Calculated properties

Formula  Space group  Functional  Remark  E$_{f}$ [eV/atom]  experimental value
rhombohedral Al1 Au1 Se2  R$\bar{3}$m  DFT (r2SCAN)  -  -0.6  -
K2AuBrCl3  Amm2  r2SCAN+SOC  -  -1.4  -
rhombohedral Ba1 Hf1 Sb2  R$\bar{3}$m  OFR2  -  -0.9  -
rhombohedral Ba2 Li1 Ni1  R3m  r2SCAN+rVV10  -  0.1  -
Sr2Zn4AlGaGe2  Amm2  r2SCAN+SOC  -  -0.4  -
anti-NiAs-type NbN  -  DFT (r2SCAN)  -  -1.4  NbN (phase not stated): formation enthalpy = -1.232 eV/atom (298 K)
hexagonal K1 Se1  P6$_{3}$/mmc  optPBE-vdW  -  -1.0  -
CdAl4P4S  R3m  DFT (LDA)  doubtful: it includes the strain energy of another functional's geometry  -0.6  -
AgAlS2  C2/c  hybrid DFT (HSE06)  doubtful: it relaxed to a cell whose proportions differ from the given one's by over 8%  -0.8  -
cubic Ag1 Al1 Cl6 Rb2  Fm$\bar{3}$m  SevenNet-l3i5 (machine-learned potential)  -  -1.5  -
tetragonal Cu3 In1 Zr4  P4/mmm  DFT (r2SCAN)  -  -0.1  -
Li2AuAs  Cmcm  hybrid DFT (HSE06)  doubtful: it includes the strain energy of another functional's geometry  -0.6  -
monoclinic Cu2 Mg1 Se2 Si1 Te2  C2  hybrid DFT (HSE06)  -  -0.5  -
triclinic As2 Cd2 Cu1 O8  P$\bar{1}$  DFT (r2SCAN)  -  -1.3  -
trigonal Mo3 S3 Se2 Te1  P3m1  HSE06+D3(BJ)  doubtful: it includes the strain energy of another functional's geometry  -0.7  -
rhombohedral Ag3 Pt2  R$\bar{3}$m  DFT-PBEsol  -  0.0  -
Y2Ag2Se3S  Cm  DFT (LDA)  -  -1.3  -
orthorhombic O4 P1 Sb1  Cmcm  DFT (r2SCAN)  -  -2.0  -
orthorhombic Au1 Ti1 Zr1  Imma  OFR2  doubtful: it includes the strain energy of another functional's geometry  -0.3  -
orthorhombic Co1 Si1  Immm  DFT (r2SCAN)  -  -0.3  Co1 Si1 (P213): formation enthalpy = -100 kJ/mol (298 K)
half-Heusler GdPdSb  -  DFT (r2SCAN)  -  -1.2  -
tetragonal Al4 Ge1 Ni1  P4/mmm  DFT (r2SCAN)  -  -0.3  -
PdInSb  P4/nmm  DFT (r2SCAN)  -  -0.4  -
tetragonal Bi1 K2 Mg2 Sb1  P4mm  r2SCAN+rVV10  doubtful: it includes the strain energy of another functional's geometry  -0.7  -
K6B2AsP3  P1  DFT-PBEsol  -  -0.4  -
Sc2Cl2I3Br  P1  rVV10  -  -1.9  -
rhombohedral Au1 La1 S2  R$\bar{3}$m  vdW-DF3-opt2  -  -1.4  -
orthorhombic Ge1 In1 La1 Zn2  Imm2  DFT (r2SCAN)  -  -0.5  -
Cs3OI  Pm-3m  MACE-MPA-0 (machine-learned potential)  -  -1.3  -
monoclinic Al1 Li2 S2 Se2 Tl1  C2  DFT-PBEsol  -  -0.9  -
monoclinic Ag3 Cd1 Pt6  Pm  DFT (r2SCAN)  -  -0.1  -
monoclinic Co1 Rh1 Ta1  C2/m  DFT (LDA)  -  -0.4  -